We ran r2SCAN+SOC on neutral carbon in an interstitial position in MoNbTa6 [Cmmm, No. 65] (32-atom cell) and found that its D(E) averaged from about 0.4 eV below to about 0.4 eV above EF is 1.048 states/eV per atom.
We ran DFT (PBEsol) on gold substituting for platinum in Pt2Si3 [P63/mmc, No. 194] (1 in 16) and found that its D(E) averaged from about 0.4 eV below to about 0.4 eV above EF is 0.295 states/eV per atom.
When a neutral niobium vacancy (site 7 of 7) in Nb13W3 [Amm2, No. 38] (32-atom cell) is calculated with r2SCAN+D3(BJ)-ATM, the D(E) averaged from about 0.4 eV below to about 0.4 eV above EF is 1.083 states/eV per atom.
When lanthanum substituting for yttrium in CaSn2Y [P4/mmm, No. 123] (25% La) is calculated with r2SCAN meta-GGA, the D(E) averaged from about 0.4 eV below to about 0.4 eV above EF is 0.550 states/eV per atom.
When Zr substituting for Nb in C15 NbCr2 [Fd-3m] (1 in 8) is calculated with v2-sregTM, the D(E) averaged from about 0.4 eV below to about 0.4 eV above EF is 1.032 states/eV per atom.
When a neutral gallium vacancy (site 3 of 4) in Cu4Ga8Y [C2/m, No. 12] (26-atom cell) is calculated with DFT (PBEsol), the D(E) averaged from about 0.4 eV below to about 0.4 eV above EF is 0.298 states/eV per atom.
When ordered Mg0.5Zn0.5Ag [Fm-3m, No. 225] is calculated with PBEsol+SOC, the D(E) averaged from about 0.4 eV below to about 0.4 eV above EF is 0.273 states/eV per atom.
We ran DFT (PBEsol) on iron substituting for iridium in IrLa2Pd [Fm-3m, No. 225] (1 in 8) and found that its D(E) averaged from about 0.4 eV below to about 0.4 eV above EF is 0.676 states/eV per atom, its near-EF spin polarization is -12.68 %, its net spin magnetisation per cell is 0.827 μB and its max. atomic spin moment ms is 1.687 μB.